Ba3YbTa2O9 [No. 164]; DFT (r2SCAN); formation energy -3.34 eV per atom
NaLuFeO3 [No. 63]; r2SCAN+U; hole mass (along a) 32 m_e
RbAgHCl3 [No. 12]; r2SCAN+rVV10; mean electron effective mass 0.71 electron masses
tavorite iron fluorosulfate [No. 15]; r2SCAN with spin–orbit coupling; magnetic anisotropy constant 0.025 MJ/m³; magnetic anisotropy energy 0.013 meV per magnetic atom